Calculations on CaNi2Sn (space group R-3m) with r²SCAN yield a density of 6.56 g/cm³, an energy above competing phases of 91 meV/atom, a cohesive energy of 3.95 eV/atom and a states at Fermi level of 0.41 per eV per atom.

Calculations on CdNaSb (space group Pnma) with r²SCAN yield a density of 5.29 g/cm³ and a cohesive energy of 2.01 eV/atom.

With r2SCAN+rVV10, we obtain for Zn(OH)2 (space group Cm) a density of 4.25 g/cm³, an energy above competing phases of 5 meV/atom and a cohesive energy of 3.71 eV/atom. In experiments on Zn(OH)2 (P212121), the density is 3.05 g/cm³ (288 to 298 K).

With r²SCAN, we obtain for CuMnS4V (space group P-42c) a density of 2.80 g/cm³ and a cohesive energy of 4.19 eV/atom.

Calculations on lanthanum metaborate (space group Cccm) with PBE yield a density of 4.03 g/cm³, an energy above competing phases of 64 meV/atom and a cohesive energy of 6.87 eV/atom. As measured, LaB3O6 (monoclinic, C2/c) has a density of 4.18 g/cm³ (single crystal).

Calculations on HfLa3Sb5 (space group P6_3/mcm) with r²SCAN yield a density of 7.72 g/cm³, an energy above competing phases of -18 meV/atom, a cohesive energy of 4.63 eV/atom and a states at Fermi level of 0.30 per eV per atom.

Calculations on Ag3InRb2Te4 (space group P4_2/mcm) with r2SCAN+rVV10 yield a density of 5.95 g/cm³, an energy above competing phases of 22 meV/atom and a cohesive energy of 2.99 eV/atom.

Calculations on Br6Mg2Zr (space group P2_1/m) with r2SCAN+rVV10 yield a density of 4.35 g/cm³, an energy above competing phases of 23 meV/atom and a cohesive energy of 3.68 eV/atom.

Calculations on VO (space group Cmcm) with r2SCAN+U yield a density of 5.57 g/cm³ and an energy above competing phases of 34 meV/atom. As measured, VO (Fm-3m) has a density of 5.76 g/cm³ (288 to 298 K).

Calculations on Br2HfHo2O4 (space group Ccce) with PBE yield a density of 7.08 g/cm³ and an energy above competing phases of 47 meV/atom.

With r²SCAN, we obtain for NaO5OsSi (space group C2/c) a density of 5.78 g/cm³, an energy above competing phases of -2 meV/atom and a cohesive energy of 5.55 eV/atom.

With r2SCAN+rVV10, we obtain for CrGeO4 (space group I4_1md) a density of 5.61 g/cm³, an energy above competing phases of 25 meV/atom, a cohesive energy of 5.25 eV/atom and a states at Fermi level of 0.09 per eV per atom.

With r²SCAN, we obtain for Cs2ZnSiTe4 (space group I-42m) a density of 4.82 g/cm³, an energy above competing phases of 29 meV/atom and a cohesive energy of 2.83 eV/atom.

With PBE, we obtain for Li2SO4·H2O (space group P2_1) a density of 1.96 g/cm³, an energy above competing phases of 8 meV/atom and a cohesive energy of 4.28 eV/atom. Measurements on it find a density of 2.06 g/cm³ (monoclinic, single crystal, 298 K).

Calculations on TiNiAl (space group P4122) with r²SCAN yield a density of 5.35 g/cm³, an energy above competing phases of 25 meV/atom, a cohesive energy of 4.86 eV/atom and a states at Fermi level of 0.96 per eV per atom.

Calculations on Cl6CuTe (space group C2) with r²SCAN yield a density of 2.99 g/cm³, an energy above competing phases of 45 meV/atom and a cohesive energy of 2.44 eV/atom.